amorphous In-Ga-Zn oxide (In:Ga:Zn = 2:3:1), 12 Zn atoms, defect-free, quenched sample 5 by r2SCAN (remark: not checked against measurements; a learned potential made the glass) -> standard deviation over atoms of the initial-state Zn 1s shift 0.32 eV, lowest initial-state Zn 1s binding-energy shift (relative to their mean) -0.60 eV, highest initial-state Zn 1s binding-energy shift (relative to their mean) 0.46 eV
amorphous In-Ga-Zn oxide (In:Ga:Zn = 2:1:3), 36 Zn atoms, defect-free, quenched sample 4 by r2SCAN (remark: not checked against measurements; a learned potential made the glass) -> standard deviation over atoms of the initial-state Zn 1s shift 0.27 eV, lowest initial-state Zn 1s binding-energy shift (relative to their mean) -0.38 eV, highest initial-state Zn 1s binding-energy shift (relative to their mean) 0.55 eV
non-crystalline In–Ga–Zn oxide with [In]:[Ga]:[Zn] = 5:1:3, 24 Zn atoms, quenched structure 5, no defects by r2SCAN (remark: not checked against measurements; a learned potential made the glass) -> standard deviation over atoms of the initial-state Zn 1s shift 0.25 eV, lowest initial-state Zn 1s binding-energy shift (relative to their mean) -0.49 eV, highest initial-state Zn 1s binding-energy shift (relative to their mean) 0.47 eV